optB88-vdW//rev-vdW-DF2 predicts that the reaction AlH3* → AlH2* + H* on Mo(110) (remark: this method puts whole depositions too far uphill) has a Δ_rE for separately adsorbed species of -0.21 eV.

rev-vdW-DF2 gives Ti(NH)F(ads) → TiF(ads) + NH(ads) on mixed-terminated (N/Ti) TiN(100) (remark: this method missed its lab check) a forward activation barrier from the adsorbed reactant of 2.80 eV.